optB88-vdW gives WPd<sub>2</sub> in No. 71 (+3% biaxial strain in the (001) plane) an electronic density of states near the Fermi level (within about 0.2 eV) of 0.627 states/eV per atom, an average Fermi velocity of 4.880 10⁵ m/s, a strain-induced change in total energy of 37.13 meV/atom and a mean in-plane stress (negative in compression) of 12.36 GPa.

rVV10 gives LaCu<sub>2</sub>Si in No. 166 (on the lattice of LaNi2Si) an electronic density of states near the Fermi level (within about 0.2 eV) of 0.583 states/eV per atom and an average Fermi velocity of 4.780 10⁵ m/s.

LDA predicts that Fe2InGe in Fm-3m (remark: not the ground state; doubtful) has an average volume per atom of 12.7 A^3/atom.

PET-MAD-S 1.6 (machine-learned potential) predicts that Cs<sub>2</sub>Cd<sub>2</sub>SnTe<sub>4</sub> in No. 12 has an isotropic shear modulus μ (Hill approximation) of 11.41 GPa, a Hill-averaged Young's modulus of 28.46 GPa, a ν<sub>H</sub> of 0.248, an aggregate compressional wave velocity V<sub>P</sub> of 2.524 km/s, a shear sound speed (polycrystalline) of 1.462 km/s and a θ<sub>D</sub>^el of 142.8 K.

HSE06 predicts that SiGe<sub>4</sub>C in No. 156 (at 6 GPa) has a lowest q = 0 optical phonon frequency ν<sub>opt</sub> (minus sign if imaginary) of 62.73 cm⁻¹.

r²SCAN+rVV10 predicts that Ge<sub>4</sub>S<sub>3</sub>SeTe<sub>4</sub> in No. 156 has an average volume per atom of 24.3 A^3/atom.

PBEsol gives RuNiMgGa in No. 216 a lowest q = 0 optical phonon frequency ν<sub>opt</sub> (minus sign if imaginary) of 186.4 cm⁻¹, a λ<sub>e</sub>-ph of 0.121 and an average distance an electron travels between collisions at 300 K of 20.10 nm.

PBEsol predicts that Pt<sub>2</sub>Pd<sub>2</sub>Cd in No. 71 has an electronic density of states near the Fermi level (within about 0.2 eV) of 1.122 states/eV per atom, an isotropic shear modulus μ (Hill approximation) of 61.69 GPa, a Hill-averaged Young's modulus of 168.1 GPa, a ν<sub>H</sub> of 0.363, an aggregate compressional wave velocity V<sub>P</sub> of 4.315 km/s and a shear sound speed (polycrystalline) of 2.002 km/s.

PBEsol+DMFT predicts that MgTiAuLi in No. 216 has a largest long-lived d-shell local moment in the paramagnetic state of 0.090 Bohr magnetons and a largest instantaneous d-shell magnetic moment of 1.801 Bohr magnetons.

PBEsol predicts that SrSi<sub>2</sub> in No. 186 has an electronic density of states near the Fermi level (within about 0.2 eV) of 0.147 states/eV per atom, an isotropic shear modulus μ (Hill approximation) of 39.23 GPa, a Hill-averaged Young's modulus of 97.02 GPa, a stiffness matrix element C11 of 119.2 GPa, a stiffness matrix element C12 of 49.50 GPa and a stiffness matrix element C13 of 28.47 GPa.

PBEsol gives LaLuSi2O7 in C2 (on the lattice of YLuSi2O7) a calculated energy gap of 4.76 eV.

HSE06 predicts that In5Ga3Sb8 in R3m has an average volume per atom of 32.8 A^3/atom.

PBEsol gives theta-TaN in P-6m2 (+1.5% biaxial strain in the (10-10) plane, other dimensions held) (remark: without LO-TO splitting) a highest phonon wavenumber at q = 0 (without LO–TO splitting) of 512 cm⁻¹.

rMS-RPBEl gives TiGeO<sub>4</sub> in No. 65 (-0.75% uniaxial strain along [001]) an average volume per atom of 10.2 A^3/atom.

r²SCAN gives Au<sub>2</sub>PdSn in No. 160 a ΔE<sub>f</sub> of -0.09 eV per atom.

PET-OMat-S (machine-learned potential) predicts that CdAgGaSe<sub>2</sub>S in No. 1 has an isotropic shear modulus μ (Hill approximation) of 16.77 GPa, a Hill-averaged Young's modulus of 45.17 GPa, a ν<sub>H</sub> of 0.346, an aggregate compressional wave velocity V<sub>P</sub> of 3.734 km/s, a shear sound speed (polycrystalline) of 1.810 km/s and a θ<sub>D</sub>^el of 204.5 K.

r²SCAN+rVV10 gives Sr<sub>2</sub>Al<sub>7</sub>GaS<sub>14</sub> in No. 1 a mixing enthalpy with respect to C2/c SrGa<sub>4</sub>S<sub>7</sub> and C2/c SrAl<sub>4</sub>S<sub>7</sub> of -0.114 meV/atom.

rMGGAC gives CaCd<sub>2</sub>ZnSe<sub>4</sub> in No. 160 a directionally averaged hole effective mass (harmonic mean) of 0.631 m_e.

HSE06 gives ScSbNi<sub>2</sub>O<sub>6</sub> in No. 146 (-0.5% biaxial strain in the (11-20) plane) (remark: not the ground state) a lowest q = 0 optical phonon frequency ν<sub>opt</sub> (minus sign if imaginary) of 180.1 cm⁻¹.

HSE06 predicts that ordered RbBr<sub>0.75</sub>I<sub>0.25</sub> in No. 65 has a calculated energy gap of 4.91 eV.

PBEsol+DMFT predicts that CdNiSnSe<sub>4</sub> in No. 82 (remark: not the ground state) has a largest long-lived d-shell local moment in the paramagnetic state of 0.785 Bohr magnetons, a largest instantaneous d-shell magnetic moment of 1.138 Bohr magnetons and a QP mass enhancement of 1.738.

HSE06+D3(BJ) gives TaMoCSe<sub>2</sub> in No. 156 an average volume per atom of 15.6 A^3/atom.

r²SCAN gives CaAu<sub>2</sub>GeS<sub>4</sub> in No. 23 (on the lattice of CaAg2GeS4) (remark: without LO-TO splitting) a highest phonon wavenumber at q = 0 (without LO–TO splitting) of 377 cm⁻¹.

TPSS predicts that WRu<sub>3</sub>Si<sub>2</sub> in No. 123 has a ΔE<sub>f</sub> of -0.50 eV per atom.

MACE-MPA-0+D3(BJ) (machine-learned potential) predicts that CaN<sub>2</sub>Cl<sub>2</sub> in No. 12 (+2.4% biaxial strain in the (001) plane) has an average volume per atom of 27.7 A^3/atom.

r²SCAN+rVV10 predicts that WCo<sub>4</sub>Al<sub>3</sub> in No. 139 has a calculated energy gap of 0.00 eV.

PET-OMAD-S+D3(BJ) (machine-learned potential) gives ZnIn<sub>2</sub>SnN<sub>4</sub> in No. 82 (remark: without LO-TO splitting) a highest phonon wavenumber at q = 0 (without LO–TO splitting) of 619 cm⁻¹.

r²SCAN+D4 predicts that In<sub>2</sub>AlP<sub>2</sub>As in No. 8 has a CBM effective mass of 0.10 m_e.

AM05 predicts that NbMoSi<sub>4</sub> in No. 12 (at 4.5 GPa) has an electronic density of states near the Fermi level (within about 0.2 eV) of 0.278 states/eV per atom.

PBEsol gives Nb<sub>11</sub>Os in No. 71 (remark: without LO-TO splitting) a highest phonon wavenumber at q = 0 (without LO–TO splitting) of 242 cm⁻¹.

AM05 predicts that Zr<sub>3</sub>VRu<sub>4</sub> in No. 229 has a calculated energy gap of 0.00 eV.

PET-OMat-S (machine-learned potential) predicts that La<sub>4</sub>Ti<sub>3</sub>O<sub>12</sub> in No. 148 (+2.4% biaxial strain in the (11-20) plane) has a strain-induced change in total energy of 10.81 meV/atom and a mean in-plane stress (negative in compression) of 5.409 GPa.